DFT results

crystal & system & functional & remark & molecular adsorption energy (negative if bound) [eV] \\
\hline
clean Ru(0001) & benzotriazole adsorbed, simulation cell cross-section 1.01 nm² & r2SCAN+rVV10 & - & -3.14 \\
amorphous HfO2 with 6.7 OH per nm² & Mo(C6H6)2 adsorbed, 1.19 nm² cell & ωB97M-V//r2SCAN+rVV10 & not checked against measurements; a structure isn't fully relaxed; one patch of a glass that a learned potential made & -1.28 \\
clean Mo(110) & H2 adsorbed on a full inhibitor layer of acetic acid (bound by AcOH → C2H3O* + O* + ½ H2; 3.9 per nm²), simulation cell cross-section 1.54 nm² & r2SCAN+rVV10 & this method missed its lab check on layers' densities and losses & -0.07 \\
amorphous SiO2 with 4.1 OH per nm² & B2H6 adsorbed, 1.45 nm² cell & optB88-vdW//r2SCAN+rVV10 & not checked against measurements; one patch of a glass that a learned potential made; the slab has a lower form & -0.52 \\
clean TiN (100) facet & MoCl5 adsorbed on a full inhibitor layer of benzotriazole (bound by benzotriazole → C6H4N3* + ½ H2; 5.0 per nm²), less one molecule per cell,, simulation cell cross-section 1.78 nm² & r2SCAN+rVV10 & not checked against measurements; it binds more strongly between the inhibitors; its electronic state is in doubt; the adsorbed precursor is ionized, so this holds only at about one per cell & -1.17 \\
bare W(110) & HfI4 adsorbed on a full inhibitor layer of (dimethylamino)trimethylsilane (bound by SiMe3(NMe2) → SiC5H14N* + ½ H2; 2.0 per nm²), less one molecule per cell,, 1.48 nm² cell & optB88-vdW//r2SCAN+rVV10 & not checked against measurements & -4.14 \\
clean Cu(111) & tricarbonyl(cycloheptatriene)molybdenum adsorbed, simulation cell cross-section 0.88 nm² & r2SCAN+rVV10 & the adsorbed molecule has a nearly broken bond & -1.42 \\
Si(100)-(2×1), with one H on each dimer atom & 3-hexyne adsorbed, 1.18 nm² cell & optB88-vdW//r2SCAN+rVV10 & not checked against measurements & -0.51 \\
amorphous Si$_3$N$_4$ film surface with NH$_2$ and NH site densities of 4.3 and 4.3 nm⁻², respectively & dichlorobis(cyclopentadienyl)hafnium adsorbed on a full inhibitor layer of acetic acid (bound by AcOH + NH2* → C2H3O2* + NH3; 4.3 per nm²), less one molecule per cell,, simulation cell cross-section 1.16 nm² & rev-vdW-DF2//r2SCAN+rVV10 & not checked against measurements; one patch of a glass that a learned potential made; the slab has a lower form & -0.93 \\
a-Al$_2$O$_3$ (7.2 OH/nm²) & thiophene adsorbed, simulation cell cross-section 1.11 nm² & HSE06-D3(BJ)//r2SCAN+rVV10 & not checked against measurements; includes a surface proton's move; one patch of a glass that a learned potential made; the slab has a lower form & -0.89 \\
amorphous WO3 with 4.1 OH per nm² (a model of tungsten's native oxide) & ethanol adsorbed, 1.46 nm² cell & r2SCAN+rVV10 & not checked against measurements; one patch of a glass that a learned potential made & -1.01 \\
H-terminated 4H-SiC(0001) (one H per surface Si atom) & (dimethylamino)trimethylsilane adsorbed, simulation cell cross-section 0.98 nm² & ωB97M-V//r2SCAN+rVV10 & not checked against measurements; on the hexagonally stacked one of this polytype's two terraces & -0.52 \\
a-TiO$_2$ (4.1 OH/nm²) & HfCl4 adsorbed on a full inhibitor layer of (dimethylamino)trimethylsilane (bound by SiMe3(NMe2) + H* → SiC3H9* + C2H7N; 3.4 per nm²), less one molecule per cell,, simulation cell cross-section 1.46 nm² & ωB97M-V//r2SCAN+rVV10 & not checked against measurements; includes a rearrangement of the surface; one patch of a glass that a learned potential made & -1.97 \\